## WRu2Ir (space group Cmcm), 193Ir Mössbauer spectrum
r2SCAN meta-GGA results
Ir isomer shift relative to Ir metal: 1.12 mm/s

## La2IrPd3Ge4 (space group P4mm), 193Ir Mössbauer spectrum
r2SCAN meta-GGA results
Ir isomer shift relative to Ir metal: 0.38 mm/s

## cesium hexachloroiridate(IV) (Cs2IrCl6) (space group No. 225), 193Ir nuclear gamma resonance (NGR) spectrum
r2SCAN+rVV10 results
Ir isomer shift relative to Ir metal: -1.15 mm/s

## Mg7IrPt2 (space group No. 156), 193Ir nuclear gamma resonance (NGR) spectrum
r2SCAN meta-GGA results
Ir isomer shift relative to Ir metal: 1.22 mm/s

## Ba8IrPt2 (space group C2/m), 193Ir Mössbauer spectrum
r2SCAN meta-GGA results
Ir isomer shift relative to Ir metal: 3.00 mm/s

## TiRhIr2Al4 (space group No. 166), 193Ir nuclear gamma resonance (NGR) spectrum
r2SCAN meta-GGA results
Ir isomer shift relative to Ir metal: 0.16 mm/s

## NpIrAl4Si2 (space group No. 123), 193Ir nuclear gamma resonance (NGR) spectrum
r2SCAN meta-GGA results
Ir isomer shift relative to Ir metal: 1.03 mm/s

## LaRhIr2 (space group No. 166), 193Ir nuclear gamma resonance (NGR) spectrum
r2SCAN meta-GGA results
Ir isomer shift relative to Ir metal: 1.27 mm/s

## La2Ir2Ag (space group Immm), 193Ir Mössbauer spectrum
r2SCAN meta-GGA results
Ir isomer shift relative to Ir metal: 1.66 mm/s

## Zr2IrP (space group No. 11), 193Ir nuclear gamma resonance (NGR) spectrum
r2SCAN meta-GGA results
Ir isomer shift relative to Ir metal: 2.00 mm/s

## V4Mn3Ir (space group No. 47), 193Ir nuclear gamma resonance (NGR) spectrum
r2SCAN meta-GGA results
Ir isomer shift relative to Ir metal: 1.81 mm/s

## SrIrZnSn2 (space group P4/nmm), 193Ir Mössbauer spectrum
r2SCAN meta-GGA results
Ir isomer shift relative to Ir metal: 0.21 mm/s

## CoIrAs6 (space group No. 12), 193Ir nuclear gamma resonance (NGR) spectrum
r2SCAN meta-GGA results
Ir isomer shift relative to Ir metal: 0.03 mm/s

## Ba6IrP2I3 (space group No. 12), 193Ir nuclear gamma resonance (NGR) spectrum
r2SCAN+rVV10 results
Ir isomer shift relative to Ir metal: 3.23 mm/s

## MgTiIrIn (space group P4mm), 193Ir Mössbauer spectrum
r2SCAN meta-GGA results
Ir isomer shift relative to Ir metal: 1.03 mm/s

## La8IrIn2 (space group No. 12), 193Ir nuclear gamma resonance (NGR) spectrum
r2SCAN meta-GGA results
Ir isomer shift relative to Ir metal: 2.53 mm/s

## Tl2AgIrCl6 (space group No. 225), 193Ir nuclear gamma resonance (NGR) spectrum
r2SCAN+rVV10 results
Ir isomer shift relative to Ir metal: -2.07 mm/s
QS(Ir): 0.00 mm/s

## Fe4Rh15Ir (space group No. 123), 193Ir nuclear gamma resonance (NGR) spectrum
r2SCAN meta-GGA results
Ir isomer shift relative to Ir metal: 0.72 mm/s

## VCo2Ir (space group No. 123), 193Ir nuclear gamma resonance (NGR) spectrum
r2SCAN meta-GGA results
Ir isomer shift relative to Ir metal: 1.54 mm/s

## HfCoIrGa (space group No. 216), 193Ir nuclear gamma resonance (NGR) spectrum
r2SCAN meta-GGA results
Ir isomer shift relative to Ir metal: 0.78 mm/s

## Ti5Ru4Ir (space group P4/mmm), 193Ir Mössbauer spectrum
r2SCAN meta-GGA results
Ir isomer shift relative to Ir metal: 1.32 mm/s

## La2RhIrB2N2 (space group No. 115), 193Ir nuclear gamma resonance (NGR) spectrum
r2SCAN meta-GGA results
Ir isomer shift relative to Ir metal: 0.85 mm/s

## Zr2Cr3Ir (space group No. 63), 193Ir nuclear gamma resonance (NGR) spectrum
r2SCAN meta-GGA results
Ir isomer shift relative to Ir metal: 1.78 mm/s

## Tm5Ir3 (space group No. 193), 193Ir nuclear gamma resonance (NGR) spectrum
r2SCAN meta-GGA results
Ir isomer shift relative to Ir metal: 2.41 mm/s

## Ca3IrGa3 (space group C2/m), 193Ir Mössbauer spectrum
r2SCAN meta-GGA results
Ir isomer shift relative to Ir metal: 0.47 mm/s

## BaIrInGe (space group No. 129), 193Ir nuclear gamma resonance (NGR) spectrum
r2SCAN meta-GGA results
Ir isomer shift relative to Ir metal: -0.45 mm/s

## Zr2Ir3Ga (space group No. 194), 193Ir nuclear gamma resonance (NGR) spectrum
r2SCAN meta-GGA results
Ir isomer shift relative to Ir metal: 0.56 mm/s

## CaIrAlSi2 (space group No. 119), 193Ir nuclear gamma resonance (NGR) spectrum
r2SCAN meta-GGA results
Ir isomer shift relative to Ir metal: 0.02 mm/s

## YRhIrGa2 (space group No. 119), 193Ir nuclear gamma resonance (NGR) spectrum
r2SCAN meta-GGA results
Ir isomer shift relative to Ir metal: -0.18 mm/s

## Na2LiIrO4 (space group P2/m), 193Ir Mössbauer spectrum
r2SCAN meta-GGA results
Ir isomer shift relative to Ir metal: 0.05 mm/s

## La3IrGa (space group No. 2), 193Ir nuclear gamma resonance (NGR) spectrum
r2SCAN meta-GGA results
Ir isomer shift relative to Ir metal: 3.01 mm/s

## Ca4IrGa (space group No. 15), 193Ir nuclear gamma resonance (NGR) spectrum
r2SCAN meta-GGA results
Ir isomer shift relative to Ir metal: 1.73 mm/s